{"compound": "melilite-type CoBa2Si2O7", "system": "ferromagnetic configuration", "method": "PBE", "net spin moment [Bohr magnetons per atom]": 0.25}
{"compound": "monoclinic Al3Cu4PtRu4", "space_group": "Cm", "system": "biaxial ε∥ = -1%, (001) plane", "method": "PBE", "net spin moment [Bohr magnetons per atom]": 0.05}
{"compound": "CdNi2S2O10", "space_group": "Fddd", "method": "r²SCAN", "net spin moment [Bohr magnetons per atom]": 0.00}
{"compound": "orthorhombic PdFe2Mn", "space_group": "Pmmm", "system": "at the lattice parameters of MnFe2Ni", "method": "PBE+D2", "remark": "doubtful", "net spin moment [Bohr magnetons per atom]": 0.60}
{"compound": "cubic TaZnNdPbO6", "space_group": "F-43m", "system": "at 20 GPa", "method": "LAK", "net spin moment [Bohr magnetons per atom]": 0.32}
{"compound": "orthorhombic CoPt2Fe", "space_group": "Pmmm", "method": "PBE", "net spin moment [Bohr magnetons per atom]": 1.40}
{"compound": "TiBiMn2O6", "space_group": "R3", "method": "PBEsol", "net spin moment [Bohr magnetons per atom]": 0.10}
{"compound": "tetragonal NbVO4", "space_group": "P-421m", "system": "ferromagnetic configuration", "method": "r²SCAN", "net spin moment [Bohr magnetons per atom]": 0.33}